Calculated properties

Q: What does PET-OMat-S (machine-learned potential) give for As3Ga5InSb3 in Cm, #8?
A: The mean atomic volume is 27.9 Å^3/atom.

Q: What does TPSS give for AlLa2LuO6 in C2/m, #12 (+1.6% uniaxial strain along [001])?
A: The calculated Eg is 3.81 eV.

Task: estimate the rev-vdW-DF2 result for MoSTe in R3m.
Answer: calculated Eg 0.42 eV

Task: estimate the r2SCAN+rVV10 result for CdGa2O6Sn in P-6m2, #187 (on the lattice of CdIn2SnO6).
Answer: DOS near EF (about ±0.2 eV) 0.086 states/eV per atom

Task: estimate the r²SCAN result for GeO8Sn7 in Cm, #8.
Answer: electron effective mass m* 0.35 m₀

Q: What does GFN1-xTB (tight binding) give for zinc-blende GeSi in F-43m, #216 (+1.5% biaxial strain in the (001) plane, other dimensions held)?
A: The hole conductivity effective mass (directional harmonic mean) is 0.197 m₀, the E(ε) − E(0) is 5.263 meV per atom and the ⟨σ∥⟩ (tension positive) is 2.331 GPa.

Q: What does MACE-MPA-0 (machine-learned potential) give for AgCr2CuSe4 in Cm, #8 (+1% biaxial strain in the (001) plane)?
A: The E(ε) − E(0) is 1.317 meV per atom and the ⟨σ∥⟩ (tension positive) is 1.013 GPa.

Q: What does rigid-ion Morse (force field) give for CoO in R3m (-3% biaxial strain in the (0001) plane, other dimensions held) (remark: doubtful)?
A: The E(ε) − E(0) is 19.97 meV per atom and the ⟨σ∥⟩ (tension positive) is -9.480 GPa.

Q: What does PET-OMat-S (machine-learned potential) give for AlBNP in P3m1 (-3% biaxial strain in the (0001) plane)?
A: The E(ε) − E(0) is 27.96 meV per atom and the ⟨σ∥⟩ (tension positive) is -13.15 GPa.

Q: What does r²SCAN give for Ba2O6SnTi in P4/mmm, #123 (+1.6% biaxial strain in the (001) plane)?
A: The mean atomic volume is 13.7 Å^3/atom.

Task: estimate the WC result for KNbO3 in Amm2, #38 (started as Pm).
Answer: calculated Eg^dir 3.021 eV

Q: What does GGA-PBEsol give for L12 Pt3Ti (+1% biaxial strain in the (110) plane)?
A: The calculated Eg is 0.00 eV.

Q: What does GGA-PBEsol give for O3PbSn in Pm-3m, #221 (on the lattice of PbTiO3)?
A: The average nearest-neighbor distance is 2.124 angstrom and the average distance from the Sn site to its 6 nearest neighbors is 1.962 angstrom.

Task: estimate the LAK result for a 2D slab of Ge2S5Sc2.
Answer: EA 4.78 eV

Task: estimate the GGA-PBEsol result for As2GaIn4P3 in R3m, #160 (+2.4% biaxial strain in the (0001) plane).
Answer: E(ε) − E(0) 10.87 meV per atom and ⟨σ∥⟩ (tension positive) 2.829 GPa

Q: What does GGA-PBE give for HfRe in P-6m2, #187 (on the lattice of HfMn)?
A: The DOS near EF (about ±0.4 eV) is 1.131 states/eV per atom.

Task: estimate the GGA-PBEsol result for Si6Ge3CSn2 in P1.
Answer: calculated Eg 0.00 eV

Q: What does revPBE+D3(BJ) give for cubic perovskite Br3PbRb?
A: The calculated Eg is 1.55 eV.

Task: estimate the r2SCANh result for Ba2F6Mg in P-3m1, #164.
Answer: calculated Eg 6.77 eV

Q: What does r2SCAN+rVV10 give for Mo2SSe3 in P-3m1, #164 (-1.5% biaxial strain in the (0001) plane)?
A: The electron effective mass m* is 0.57 m₀.

Task: estimate the PBE+D3(BJ) result for AlB7P8 in Imm2, #44.
Answer: mean atomic volume 16.3 Å^3/atom

Task: estimate the PBE+D3(BJ) result for SnO in Pmn21 (+0.75% shear strain between [001] and [100]).
Answer: minimum optical phonon frequency ω_min at the Γ point (imaginary modes negative) 95.73 cm-1, direction-averaged optical dielectric constant 7.474 and n_avg (long-wavelength limit, mean over directions) 2.734
Measurements on unstrained SnO (P4/nmm) find a refractive index of 2.78 (at 589 nm).

Q: What does PBE+D3(BJ) give for Mo3S6Se2Ta in P3m1, #156 (-1.5% biaxial strain in the (0001) plane)?
A: The lattice strain perpendicular to the (0001) planes is 0.496 %.

Task: estimate the GGA-PBE result for BaCa2PbSe in P4/mmm, #123.
Answer: ΔHf -0.90 eV/atom